zirconium chloride (P2/c, no. 13), under 3 GPa
functional: GLLB-SC
CBM effective mass: 1.58 m0

Ir₃Mn (Cmcm, no. 63), (001) plane strained biaxially by +1%
functional: PET-OMat-S (machine-learned potential)
cell volume per atom: 14.0 A^3/atom

PbCdH4 (P4/mmm), at 6 GPa
functional: DFT (LDA)
density of states N(E) averaged over approximately E_F ± 0.2 eV: 0.152 states/eV per atom

Ag₅Sr₂Zn₅ (P6mm, no. 183)
functional: PW91
remark: doubtful: it includes the strain energy of another functional's geometry
E_f: -0.22 eV per atom

Ni₂O₅Rb₆ (P4₂/mnm, no. 136)
functional: DFT-r2SCAN
maximum atom-resolved spin moment: 1.380 μB

CoPW (Pnma, no. 62), under uniaxial strain of +3% in the [010] direction, other dimensions fixed
functional: PW91
density of states N(E) averaged over approximately E_F ± 0.4 eV: 0.646 states/eV per atom
energy relative to the unstrained structure: 11.83 meV per atom
uniaxial normal stress (compression negative): 10.14 GPa

PbPSe3, sheet, on the lattice of PbPTe3
functional: HSE06@PBE
ionisation energy: 6.13 eV

TlAlSSe (R3m), +0.75% biaxial strain in the (0001) plane
functional: optB88-vdW
lowest optical-branch frequency at the BZ center (negative for an imaginary mode): 44.54 cm^-1